Computed values

Ga dangling bond back-bonded to three N atoms near the interface of SiO2 on the polar faces of GaN, 0.7 Å into the GaN from interface 1, the Ga face, (0001), of GaN against SiO2, total charge 0, reaction: among the atoms of Ga-H + HF, a step that breaks Ga-O and F-H and forms Ga-F and H-H | HISS (remark: one path at one site in one model; a more direct path may be much lower; the H2 is bound to the site; an end point may not be fully relaxed; the top is that of the reactants' approach, before the bond breaks; more than one step, with one saddle converged; not checked against measurements) | energy of the transition state relative to the neutral passivated site alone and HF in the gas: 0.24 eV
dangling bond on a silicon atom with two Si and one O nearest neighbors, in the vicinity of the Al2O3/Si(001) interface, 0.6 Å into the Si from interface 2, the lower (001) face of Si against Al2O3, total charge 0, reaction: Si-H + HF → Si-F + H2 | RPBE (remark: one path at one site in one model; r2SCAN's zero-point terms may not suit the hybrids; not checked against measurements) | energy of the transition state relative to the neutral passivated site alone and HF in the gas: 1.09 eV